r²SCAN on r²SCAN+rVV10 geometries predicts that an Al atom (bonded to 3 C, and to O of the surface) of intact adsorbed AlMe3 on hydroxylated MgO(111), with 13.1 bridging OH per nm² (coverage 1.09 per nm²) has a Bader effective charge of aluminum in the ground state of 2.33 e, a QTAIM charge of Al in the presence of the core hole, including the hole's charge of 2.44 e and a Bader electron gain ΔN of the adsorbate in response to core ionization (overestimates the transferred charge) of 0.16.
r²SCAN on r²SCAN+rVV10 geometries gives a surface Al atom (bonded to 3 O, and to N of the adsorbate; 0.4 Å above the adsorbate-free surface's top heavy atom) beside intact adsorbed SiH2(NEt2)2 on pristine α-Al₂O₃(0001) (adsorbed at a surface density of 0.73 × 10¹⁴ per cm²) (remark: partly dissociated, with a bond stretched by over 18%) a Bader effective charge of aluminum in the ground state of 2.46 e and a QTAIM charge of Al in the presence of the core hole, including the hole's charge of 2.91 e.
r²SCAN gives a defect pair of aluminum replacing gallium and fluorine replacing oxygen in indium gallium zinc oxide (InGaZnO₄) (P2/m) (Ga and Zn ordered in rows, charge +1, on the O site with 1 Ga at 1.94 Å and 3 In at 2.21 to 2.23 Å, atom: Al with 4 O at 1.77 to 1.91 Å and 1 F at 2.04 Å, part of the defect) a ground-state partial charge on aluminum from Bader analysis of 2.50 e.
r²SCAN on r²SCAN+rVV10 geometries gives an Al atom (bonded to 3 Cl, and to N of the surface) of intact adsorbed AlCl3 on bare TiN(100) (coverage 0.86 per nm²) a Bader effective charge of aluminum in the ground state of 2.38 e, a QTAIM charge of Al in the presence of the core hole, including the hole's charge of 2.40 e and a Bader electron gain ΔN of the adsorbate in response to core ionization (overestimates the transferred charge) of 0.67.
r²SCAN predicts that an extra Al atom in amorphous ZrO2 (charge +3, mean over cells) (remark: a learned potential made the glass) has a Q_Bader(Al) at the saddle point of the migration path of 2.56 e, a N↑ − N↓ at the saddle point of migration of 0 μ_B, a nearest-neighbour distance of Al at the migration saddle point of 1.72 angstrom and a strain energy of the amorphous host at the migration saddle point of 6.72 eV.
r²SCAN gives a defect pair of aluminum replacing gallium and an oxygen interstitial in monoclinic gallium sesquioxide (charge -2, on the Ga site with 6 O at 1.94 to 2.08 Å, atom: Al with 6 O at 1.76 to 1.98 Å, part of the defect) a ground-state partial charge on aluminum from Bader analysis of 2.53 e.
r²SCAN predicts that Al substituting for Cu in amorphous Cu₅₀Zr₅₀ (avg. over sites) (remark: a learned potential made the glass) has an Al Bader charge of -0.31 e, a Bader volume of Al of 16.9 Å³, a magnetic moment per Al atom of 0.0 μ_B and a separation of the aluminum atom from its closest neighbor of 2.47 angstrom.
r²SCAN gives a vacancy of N in wurtzite AlN (P63mc) (charge -1) (remark: the ground state's spin is unsure; leaves out electrons in basins with no nucleus) an average Bader charge of 2 Al atoms 1.8 Å from the defect center (lower-valued of 2 types at that distance) of 1.81 e, a Bader charge on a single Al atom at 1.8 Å from the defect centre, the higher of 2 distinct values there of 1.90 e, a Bader charge on a single Al atom at 1.9 Å from the defect centre of 1.51 e, a N Bader charge (mean of 5 atoms, 3.0 Å from defect centre) of -2.39 e, a Bader charge on a single Al atom at 3.0 Å from the defect centre of 2.39 e and a Bader charge on a single N atom at 3.1 Å from the defect centre of -2.41 e.